{"formula": "m-HfO₂", "case": "phosphorus-on-oxygen substitution, charge +2, spin 1/2, on the O site with 3 Hf at a mean 2.08 Å, about C1 symmetry, nucleus: O with 4 Hf at 2.12 to 2.28 Å, 2.77 Å from the atom with the most spin", "xc": "HSE06", "remark": "this charge is never the stable one", "isotropic hyperfine parameter a for ¹⁷O [MHz]": -17.8, "¹⁷O axial hyperfine parameter b with A∥ = a + 2b [MHz]": -5.65, "e²qQ/h for ¹⁷O [MHz]": 0.62, "EFG asymmetry parameter η": 0.61, "local spin population from Voronoi analysis [electrons]": 0.042, "s contribution to the site's PAW-sphere spin magnetisation [electrons]": 0.002}
{"formula": "quartz (SiO₂)", "sg": "P3₂21", "case": "magnesium–hydrogen defect pair (Mg_Si–Hᵢ), charge 0, spin 1/2, about C1 symmetry, nucleus: O with 2 Si at 1.61 to 1.62 Å, 5.06 Å from the atom with the most spin", "xc": "HSE06", "isotropic hyperfine parameter a for ¹⁷O [MHz]": -5.99, "¹⁷O axial hyperfine parameter b with A∥ = a + 2b [MHz]": -5.99, "e²qQ/h for ¹⁷O [MHz]": -5.22, "EFG asymmetry parameter η": 0.06, "local spin population from Voronoi analysis [electrons]": 0.032, "s contribution to the site's PAW-sphere spin magnetisation [electrons]": 0.001}
{"formula": "α-Al2O3", "sg": "R-3c", "case": "C on O's site, charge -1, spin 1/2, about C2 symmetry, nucleus: O with 4 Al at 1.84 to 1.99 Å, 2.79 Å from the atom with the most spin, mean of 2 alike", "xc": "HSE06", "isotropic hyperfine parameter a for ¹⁷O [MHz]": -3.54, "¹⁷O axial hyperfine parameter b with A∥ = a + 2b [MHz]": -1.79, "e²qQ/h for ¹⁷O [MHz]": 2.97, "EFG asymmetry parameter η": 0.43, "local spin population from Voronoi analysis [electrons]": 0.011, "spin-up minus spin-down p occupation in the atom's PAW sphere [electrons]": 0.007}
{"formula": "InGaZnO₄", "sg": "P2/m", "case": "gold-on-gallium substitution, Ga and Zn ordered in rows, charge +1, spin 1/2, about Cs symmetry, nucleus: O with 2 Zn at 2.00 Å, 1 Ga at 2.10 Å and 1 Au at 2.24 Å, with the most spin", "xc": "PBEsol on HSE06 geometries", "isotropic hyperfine parameter a for ¹⁷O [MHz]": -35.8, "¹⁷O axial hyperfine parameter b with A∥ = a + 2b [MHz]": -61.7, "e²qQ/h for ¹⁷O [MHz]": -7.63, "local spin population from Voronoi analysis [electrons]": 0.392}
{"formula": "c-In₂O₃", "case": "carbon–vacancy defect pair (C_O–Vac_O), charge +1, spin 1/2, about C1 symmetry, nucleus: O with 4 In at 2.16 to 2.21 Å, 2.93 Å from the atom with the most spin", "xc": "HSE06", "remark": "this charge is never the stable one", "isotropic hyperfine parameter a for ¹⁷O [MHz]": -24.6, "¹⁷O axial hyperfine parameter b with A∥ = a + 2b [MHz]": -7.13, "e²qQ/h for ¹⁷O [MHz]": 1.11, "EFG asymmetry parameter η": 0.32, "local spin population from Voronoi analysis [electrons]": 0.045, "s contribution to the site's PAW-sphere spin magnetisation [electrons]": 0.003}
{"formula": "monoclinic ZrO₂", "sg": "P2₁/c", "case": "fluorine–vacancy defect pair (F_O–Vac_O), charge 0, spin 1/2, on the O site with 4 Zr at a mean 2.21 Å and the O site with 3 Zr at a mean 2.09 Å, about C1 symmetry, nucleus: O with 4 Zr at 2.13 to 2.31 Å, 3.95 Å from the atom with the most spin", "xc": "PBEsol on HSE06 geometries", "isotropic hyperfine parameter a for ¹⁷O [MHz]": -1.70, "¹⁷O axial hyperfine parameter b with A∥ = a + 2b [MHz]": -2.91, "e²qQ/h for ¹⁷O [MHz]": -1.25, "local spin population from Voronoi analysis [electrons]": 0.040}